1. TiNbIn (I4mm): PET-OMat-S (machine-learned potential) softest optical mode frequency at q = 0 (negative if unstable) 159.5 cm-1
2. MgGa2O4 (R3m): DFT-r2SCAN softest optical mode frequency at q = 0 (negative if unstable) 133.6 cm-1, κL along the c axis at 300 K 19.17 W/(m·K) [experiment: MgGa2O4 (spinel, Fd-3m): thermal conductivity 16.26 W/(m K) (single crystal, 298 K)]
3. K2TlInI4 (P2/m): DFT-PBEsol softest optical mode frequency at q = 0 (negative if unstable) 20.25 cm-1, average electronic part of the relative permittivity 4.285, direction-averaged n(0) 2.070
4. 1T-NbTe2 (P-3m1), uniaxially strained by -0.5% along [1-100]: rVV10 softest optical mode frequency at q = 0 (negative if unstable) 103.4 cm-1
5. Cd2HfSnO6 (R3): DFT-r2SCAN softest optical mode frequency at q = 0 (negative if unstable) 82.97 cm-1, average electronic part of the relative permittivity 4.457, direction-averaged n(0) 2.111, birefringence Δn (ne − no) -0.056
6. ZrSiP2 (Pm): DFT-PBEsol softest optical mode frequency at q = 0 (negative if unstable) 138.0 cm-1
7. K5AuO2Se (P4/mmm), in the K5AuO2Te lattice: MACE-MPA-0+D3(BJ) (machine-learned potential) softest optical mode frequency at q = 0 (negative if unstable) 59.19 cm-1
8. Sc3AlO6 (R-3): r²SCAN+D3(BJ) softest optical mode frequency at q = 0 (negative if unstable) 175.4 cm-1, average electronic part of the relative permittivity 4.007, direction-averaged n(0) 2.002, birefringence Δn (ne − no) -0.013
9. MgHe2TiF6 (Fm-3m): DFT (LDA) softest optical mode frequency at q = 0 (negative if unstable) 54.17 cm-1, average electronic part of the relative permittivity 2.326, direction-averaged n(0) 1.525, birefringence Δn (ne − no) 0.000
10. Y2In2AlN5 (R-3m), +4.5% shear deformation between [0001] and [11-20]: DFT-r2SCAN softest optical mode frequency at q = 0 (negative if unstable) 74.35 cm-1, average electronic part of the relative permittivity 7.793, direction-averaged n(0) 2.792
11. NiSnSeS2 (C2/m): r²SCAN+rVV10 softest optical mode frequency at q = 0 (negative if unstable) 29.73 cm-1
12. Na2BeGeSe3S (P1): DFT-PBEsol softest optical mode frequency at q = 0 (negative if unstable) 61.88 cm-1, average electronic part of the relative permittivity 5.800, direction-averaged n(0) 2.408